Q: What does PBEsol give for CsBi2NbSe6 (space group C2/m)?
A: The mean distance d_avg of the 7 nearest atoms from the Cs site is 3.735 angstrom.